Calculated properties

compound & system & method & remark & quadrupole coupling C_Q of ¹¹⁵In [MHz] & field-gradient asymmetry η \\
\hline
amorphous InGaZnO4 of low density (4.75 g/cm³) & In atom (bonded to 5 O; 3.93 Å from the defect) at an O vacancy holding two H (charge 0; as two H on metals; the missing O was bonded to 2 In, 1 Ga and 1 Zn; nearest metals Zn at 2.0 Å, Ga at 2.4 Å, In at 2.5 Å, In at 2.5 Å and Ga at 3.3 Å) & r²SCAN & such values missed their lab check, which had only other elements; a learned potential made the glass; the sign means little, as η is near 1 & 254 & 0.98 \\